Computed values

With r2SCAN+rVV10, we obtain for Ge(100)-(2×1)-Cl with Cl–Ge–Ge–Cl dimers, after uptake of 1.6 O per nm² (1.28 nm² cell) (remark: a rebuilt layer, which a real surface needn't reach; this method missed its lab check on level shifts) a highest occupied energy level in the top half of the slab with respect to vacuum of -6.39 eV and a vacuum-referenced CBM projected on the upper half of the slab of -5.08 eV.
With r2SCAN+rVV10, we obtain for initially bare MgO(100), after replacing 5.7 O per nm² by S (1.41 nm² cell) (remark: a rebuilt layer, which a real surface needn't reach) a highest occupied energy level in the top half of the slab with respect to vacuum of -6.31 eV and a vacuum-referenced CBM projected on the upper half of the slab of -2.31 eV.